DFT results

At the HISS level, L12 Pt₃Sn in Pm3̄m, no. 221 (sheared by +1.8% between the [110] and [001] axes) shows a DOS within ~0.2 eV of E_F of 0.216 states/eV per atom, a mean Fermi speed of 4.184 10⁵ m/s, an elastic strain energy of 1.602 meV per atom and a shear stress σ_s of 1.768 GPa.

According to DFT (PBEsol), WPd₂Pt in I4/mmm, no. 139 (under biaxial strain of +4.5% in the (001) plane) has a DOS within ~0.2 eV of E_F of 0.779 states/eV per atom, a mean Fermi speed of 3.672 10⁵ m/s, an elastic strain energy of 61.00 meV per atom and a mean in-plane normal stress in the tension-positive convention of 12.93 GPa.

At the HSE12 level, BaPbTi2O6 in Pmm2 shows a calculated minimum direct energy gap of 3.787 eV.

According to r2SCAN+D3(BJ), Se in C222₁, no. 20 (uniaxial strain ∥ [010]: -3%, transverse dimensions constant) (remark: doubtful: it relaxed to a cell whose proportions differ from the given one's by over 8%) has an electron effective mass of 0.68 m0.